Simulation summary

two-atom system of uncharged Al and Cd in free space, lowest electronic state obtained, classical binary collision, repulsive part of the potential only, energy in the centre-of-mass frame by scalar-relativistic PBE0 (remark: not checked against measurements) -> transport cross section at 100 eV 3.73 Å², transport cross section at 300 eV 2.28 Å², transport cross section at 1000 eV 1.14 Å², transport cross section at 3000 eV 0.543 Å²
two-atom system of uncharged Br and In in free space, lowest electronic state obtained, classical binary collision, repulsive part of the potential only, energy in the centre-of-mass frame by scalar-relativistic r2SCAN (remark: not checked against measurements) -> transport cross section at 100 eV 4.83 Å², transport cross section at 300 eV 3.07 Å², transport cross section at 1000 eV 1.73 Å², transport cross section at 3000 eV 0.900 Å²
two-atom system of uncharged Y and Ta in free space, lowest electronic state obtained, classical binary collision, repulsive part of the potential only, energy in the centre-of-mass frame by scalar-relativistic PBE0 (remark: not checked against measurements) -> transport cross section at 100 eV 4.94 Å², transport cross section at 300 eV 3.23 Å², transport cross section at 1000 eV 1.85 Å², transport cross section at 3000 eV 1.03 Å²
two-atom system of uncharged Mg and Sb in free space, lowest electronic state obtained, classical binary collision, repulsive part of the potential only, energy in the centre-of-mass frame by scalar-relativistic Hartree-Fock (remark: not checked against measurements) -> transport cross section at 100 eV 3.85 Å², transport cross section at 300 eV 2.30 Å², transport cross section at 1000 eV 1.14 Å²
an isolated pair of neutral Na and Nb atoms, lowest electronic state found, classical scattering by the repulsive part of the potential, by centre-of-mass energy by scalar-relativistic PBE0 (remark: not checked against measurements) -> transport cross section at 100 eV 3.45 Å², transport cross section at 300 eV 1.90 Å², transport cross section at 1000 eV 0.948 Å², transport cross section at 3000 eV 0.441 Å²
two-atom system of uncharged Ga and I in free space, lowest electronic state obtained, classical binary collision, repulsive part of the potential only, energy in the centre-of-mass frame by scalar-relativistic Hartree-Fock (remark: not checked against measurements) -> transport cross section at 100 eV 4.74 Å², transport cross section at 300 eV 2.98 Å², transport cross section at 1000 eV 1.66 Å², transport cross section at 3000 eV 0.868 Å²
two-atom system of uncharged Sc and Bi in free space, lowest electronic state obtained, classical binary collision, repulsive part of the potential only, energy in the centre-of-mass frame by scalar-relativistic LDA (remark: not checked against measurements) -> transport cross section at 100 eV 5.05 Å², transport cross section at 300 eV 3.08 Å², transport cross section at 1000 eV 1.64 Å², transport cross section at 3000 eV 0.860 Å²
two-atom system of uncharged N and V in free space, lowest electronic state obtained, classical binary collision, repulsive part of the potential only, energy in the centre-of-mass frame by scalar-relativistic MP2 (remark: not checked against measurements) -> transport cross section at 100 eV 1.89 Å², transport cross section at 300 eV 1.14 Å², transport cross section at 1000 eV 0.530 Å², transport cross section at 3000 eV 0.215 Å²
two-atom system of uncharged Pd and Au in free space, lowest electronic state obtained, classical binary collision, repulsive part of the potential only, energy in the centre-of-mass frame by scalar-relativistic MP2 (remark: not checked against measurements) -> transport cross section at 100 eV 5.45 Å²
two-atom system of uncharged Nb and Hg in free space, lowest electronic state obtained, classical binary collision, repulsive part of the potential only, energy in the centre-of-mass frame by scalar-relativistic ωB97M-V (remark: not checked against measurements) -> transport cross section at 100 eV 5.43 Å², transport cross section at 300 eV 3.50 Å², transport cross section at 1000 eV 2.04 Å², transport cross section at 3000 eV 1.13 Å²
two-atom system of uncharged P and Cr in free space, lowest electronic state obtained, classical binary collision, repulsive part of the potential only, energy in the centre-of-mass frame by scalar-relativistic ωB97M-V (remark: not checked against measurements) -> transport cross section at 100 eV 3.04 Å², transport cross section at 300 eV 1.83 Å², transport cross section at 1000 eV 0.865 Å², transport cross section at 3000 eV 0.388 Å²
neutral Ar atom interacting with a second neutral Ar atom in vacuum, lowest electronic state obtained, classical binary collision, repulsive part of the potential only, energy in the centre-of-mass frame by scalar-relativistic MP2 (remark: the same calculation in r2SCAN missed its lab check on noble gases' repulsion below 80 eV; less sure, as one determinant describes the pair poorly) -> transport cross section at 100 eV 3.74 Å², transport cross section at 300 eV 2.06 Å², transport cross section at 1000 eV 0.895 Å², transport cross section at 3000 eV 0.384 Å²